DFT results

Crystal; Space group; System; Theory; Result
ScF3; P-3m1, No. 164; -; DFT (PBEsol); max. Γ phonon freq. (computed cell) 566.7 cm⁻¹
VCa2O3; Immm, No. 71; uniaxial strain ∥ [010]: +1.6%, transverse dimensions constant; PET-OMat-S (machine-learned potential); "max. Γ phonon freq. (computed cell) 464.6 cm⁻¹; total energy per atom referenced to zero strain 2.194 meV per atom; applied uniaxial stress (σ > 0 for tension) 3.328 GPa"
ZnMgCdSSe2; Cc, No. 9; -; PBE0-1/3; "max. Γ phonon freq. (computed cell) 341.2 cm⁻¹; ΔH_mix relative to CdZn2SSe2 (Imm2) and CdMg2SSe2 (Imm2) 3.757 meV per atom"
inverse perovskite SnCa3O; -; -; r2SCAN meta-GGA; max. Γ phonon freq. (computed cell) 352.9 cm⁻¹
GaAl3PNAs2; Amm2, No. 38; -; DFT (PBEsol); "max. Γ phonon freq. (computed cell) 594.2 cm⁻¹; ΔH_mix relative to Al3GaN2As2 (Amm2) and Al3GaP2As2 (Amm2) 87.10 meV per atom"
GaGd3O; P-4m2, No. 115; at the lattice parameters of Gd3AlO; SevenNet-l3i5 (machine-learned potential); max. Γ phonon freq. (computed cell) 300.9 cm⁻¹
ordered Co2AsPSe0.5S1.5; P1, No. 1; -; r2SCAN meta-GGA; "max. Γ phonon freq. (computed cell) 437.8 cm⁻¹; ΔH_mix relative to Co4P4SeS3 (R3) and Co4As4SeS3 (R3) 3.059 meV per atom"
ordered Ba0.5Ca0.5Se; R-3m, No. 166; -; DFT (PBEsol); max. Γ phonon freq. (computed cell) 206.7 cm⁻¹